Calculated properties

GGA-PBEsol predicts that hexagonal InPd$_2$Te in P$\bar{6}$m2, #187 has a ΔH$_f$ of -0.44 eV atom⁻¹.
r²SCAN+U predicts that monoclinic NiCu$_2$GeO$_5$ in C2/m, #12 has a mean atomic volume of 11.8 A^3/atom.
r²SCAN+rVV10 predicts that trigonal MoIn$_2$O$_6$ in P321, #150 has a magnetic moment of 0.00 Bohr magnetons per atom.
Boltzmann equation in r²SCAN predicts that orthorhombic In$_2$ZnGeN$_4$ in Pmn2$_1$, #31 (temperature: 300) has an orientation-averaged phonon thermal conductivity at 300 K from r²SCAN Boltzmann transport calculations of 33.60 W/(m·K), a 300 K lattice thermal conductivity (LTC) in the lowest-κ direction from r2SCAN Boltzmann transport calculations of 31.81 W/(m·K), a lattice thermal conductivity anisotropy ratio κ$_{max}$/κ$_{min}$ at 300 K (BTE, r2SCAN) of 1.16, a mean relative spectral width of the phonon modes at 300 K from Boltzmann transport theory at the r²SCAN level of 0.71 % and a wave-like tunneling fraction of the lattice thermal conductivity at 300 K from the Boltzmann transport equation with r2SCAN of 0.40 %.
r²SCAN gives orthorhombic MoCrO$_4$ in Cmmm, #65 a max. atomic moment of 2.33 μB, a μ$_{0M}$ of 0.00 T and a FM stabilisation energy against the most favourable competing order of -32 meV per magnetic atom.
PBE0 gives orthorhombic CaZrO3 in Pnma a calculated band-gap energy of 6.43 eV.
HSE predicts that m-Nb$_{12}$O$_{29}$ has a ΔH$_f$ of -2.74 eV atom⁻¹.
HSE gives monoclinic Ca$_5$Sb$_2$Te$_2$ in C2/m, #12 (temperature: 300) a HSE06 lattice thermal conductivity κ$_{lat}$ in the c direction at 300 K from the phonon Boltzmann equation of 1.56 W/(m·K).
r²SCAN+DMFT at 600 K with a fixed double counting, paramagnetic, with an assumed rate for phonons predicts that tetragonal Co$_4$Fe$_3$Ge in P4/mmm, #123 has a DMFT-calculated specific electrical resistance at 600 K of 138 uOhm cm and a thermoelectric power calculated within DMFT at 600 K of -15.1 μV K⁻¹.
r²SCAN+rVV10 gives a (010)-oriented surface of super-Cmcm InSb an E$_{surf}$ of 0.44 J m-2.
AMSET without the carriers' screening of phonons (r²SCAN's bands fitted to HSE06's, with spin-orbit coupling) gives calcite-type GaBO$_3$ a POP share of the total electron scattering rate at 900 K (pure crystal) of 94 %, a thermoelectric power factor (PF) anisotropy ratio, best/worst axis, with electron doping optimised for the best axis (AMSET, T = 900 K) of 2.8, a maximum n-type power factor along the best axis at 900 K (AMSET) of 3.5 μW/(cm K²), an electrical conductivity at an electron concentration of 10¹⁹ cm⁻³ and 900 K (AMSET) of 8 S/cm and an AMSET carrier mobility at an n-type doping level of 10¹⁹ cm⁻³ and T = 900 K of 5 cm²/Vs.
r²SCAN+rVV10 predicts that a (103)-oriented surface of orthorhombic MgBaTe$_2$ in Pnma, #62 has an E$_{surf}$ of 0.51 J m-2.
r²SCAN gives orthorhombic Ti$_3$HfN$_4$ in Cmmm, #65 an intraband plasma energy at the r2SCAN level of 6.96 eV, a line resistivity at 8 nm linewidth and 300 K (square cross-section, r2SCAN) of 27.2 uOhm cm, a phonon-limited resistivity at 77 K from the Ziman formula (r2SCAN) of 2.24 uOhm cm, an electron transport lifetime τ$_{tr}$ at 300 K (Drude model, r2SCAN) of 4.4 fs, a temperature coefficient of the phonon-limited resistivity at 300 K in r2SCAN of 0.417 % per K and a resistivity anisotropy ρ$_{max}$/ρ$_{min}$ (r2SCAN) of 1.11.
r²SCAN predicts that orthorhombic Ru$_3$Sr$_4$O$_{12}$ in Pmn2$_1$, #31 has a max. atomic moment of 1.33 μB, a μ$_{0M}$ of 0.11 T, an absolute value of the spin polarization at E$_F$ of 66 % and a FM stabilisation energy against the most favourable competing order of -60 meV per magnetic atom.
r²SCAN predicts that hexagonal AlPt$_2$Cr$_2$Ge in P$\bar{6}$m2, #187 has an incompressibility of 157 GPa.
Meep, on r²SCAN+U with the gap of HSE06 predicts that monoclinic CuCaGe$_2$O$_6$ in C2/c, #15 has a polarization extinction ratio (PER) of the wire grid at 193 nm of 9.0 dB and a transmittance of the wire-grid polariser at a wavelength of 193 nm of 58 %.
r²SCAN+U predicts that TlFeMo2O8 in Pnma has an incompressibility of 28 GPa.
r²SCAN predicts that a (10$\bar{1}$0)-oriented surface of hexagonal Ti$_3$SiC$_2$ in P6$_3$/mmc, #194 has an E$_{surf}$ of 2.07 J m-2.
r²SCAN+U predicts that triclinic Cu$_{11}$O$_{26}$As$_6$ in P$\bar{1}$, #2 has a shear modulus μ of 46 GPa and a modulus of elasticity in tension of 118 GPa.
r²SCAN gives monoclinic Sn$_2$Zn$_2$Sr in P2$_1$/m, #11 a calculated band-gap energy of 0.00 eV.
Boltzmann equation in r²SCAN+rVV10 gives Cd4SeS3 in Pmn21 a wave-like tunneling fraction of the lattice thermal conductivity at 300 K from the Boltzmann transport equation with r2SCAN of 2.54 %, a lattice thermal conductivity anisotropy ratio κ$_{max}$/κ$_{min}$ at 300 K (BTE, r2SCAN) of 1.06, a 300 K lattice thermal conductivity (LTC) in the lowest-κ direction from r2SCAN Boltzmann transport calculations of 5.62 W/(m·K), a mean relative spectral width of the phonon modes at 300 K from Boltzmann transport theory at the r²SCAN level of 1.60 % and an orientation-averaged phonon thermal conductivity at 300 K from r²SCAN Boltzmann transport calculations of 5.85 W/(m·K).
r²SCAN gives orthorhombic Ni$_2$Dy$_6$Si in Immm, #71 (remark: 4f moments left out) a magnetic moment of 0.00 Bohr magnetons per atom.
r²SCANh predicts that rhombohedral BiTlO$_3$ in R3c, #161 has an ε$_{inf}$ of 5.82, a frequency of the lowest-lying optic mode at the zone centre of 77 1/cm and a highest zone-centre vibrational frequency including the LO shift of 563 1/cm.
r²SCAN gives cubic AlTi$_3$O in Pm$\bar{3}$m, #221 a ΔH$_f$ of -1.30 eV atom⁻¹.
r²SCAN gives a (114)-oriented surface of orthorhombic Pt$_3$TiSc$_2$ in Immm, #71 an E$_{surf}$ of 1.68 J m-2.
r²SCAN predicts that rhombohedral CrAuTe$_2$ in R3m, #160 has a density of 8.01 g/cm^3, an E$_{hull}$ (compound itself excluded from the hull) of 96 meV per atom, an energy of cohesion of 3.09 eV atom⁻¹ and a D(E$_F$) of 0.26 per eV per atom.
r²SCAN gives GeSi3O8 in P3221 a magnetic moment of 0.00 Bohr magnetons per atom.
r²SCAN predicts that V6GeC3 in P21/m has an average interband ε$_2$ from 800 to 2500 nm of 43.2, a mean absorption cross section per unit volume of a small sphere in water at wavelengths from 700 to 1350 nm of 4.5 μm² per μm³ and a mean absorption cross section per unit volume of a small sphere in water at wavelengths from 400 to 700 nm of 14.4 μm² per μm³.
r²SCAN gives the (102) surface of Ag2NiF6 in P42/mnm an E$_{surf}$ of 0.49 J m-2.
linear response in r²SCAN gives Ti8CN3 in Cmmm (spin-orbit: if heavy) a r2SCAN electron-phonon coupling constant λ including any spin-orbit correction of 0.31.
r²SCAN predicts that monoclinic Ru$_3$La$_4$ in C2/m, #12 has a ΔH$_f$ of -0.24 eV atom⁻¹.
r²SCAN predicts that monoclinic IrLaO$_4$ in P2$_1$/c, #14 has a density of 8.24 g/cm^3, an E$_{hull}$ (compound itself excluded from the hull) of 37 meV per atom, an energy of cohesion of 5.79 eV atom⁻¹ and a D(E$_F$) of 0.25 per eV per atom.